Simulation summary

ZrHfZn4 in F-43m was studied in hybrid DFT (HSE06), where its ΔEf equals -0.22 eV/atom.
AlIn2Se2S2 in C2/m was studied in r2SCAN+D3(BJ), where its ΔEf equals -0.76 eV/atom.
InAlSe3 in R32 was studied in DFT-PBEsol, where its ΔEf equals -0.62 eV/atom.
Within rev-vdW-DF2, PbSn2Se2Te in P3m1 is found to have a ΔEf of -0.47 eV/atom.
Within DFT (LDA), HfCoGe2 in P4/nmm is found to have a ΔEf of -0.60 eV/atom.
Within DFT (r2SCAN), Ge4SSe2Te in Cmmm is found to have a ΔEf of -0.09 eV/atom.
ZrCo4Sn in F-43m was studied in MACE-MPA-0 (machine-learned potential), where its ΔEf equals -0.21 eV/atom.
Mo2BC in Amm2 was studied in hybrid DFT (HSE06), where its ΔEf equals 0.09 eV/atom.